1. undercoordinated C atom with three Si neighbours near the interface of 4H-SiC/SiO$_{2}$ on the polar faces of the 4H-SiC, 0.8 Å into the 4H-SiC from interface 2, the C face, (000-1), of 4H-SiC against SiO2, total charge 0, reaction: C-H + HCl → C-Cl + H2: DFT-r2SCAN (remark: one path at one site in one model; an end point may not be fully relaxed; the products have a lower arrangement; not checked against measurements) energy of the final state relative to the neutral passivated site alone and HCl in the gas 4.94 eV